Simulation summary

- Nb₁₂Bi₃Sb in Pmmm: r2SCAN Bader partial charge averaged over Nb sites 0.34 e, Bader partial charge averaged over Bi sites -0.98 e, Bader partial charge averaged over Sb sites -1.11 e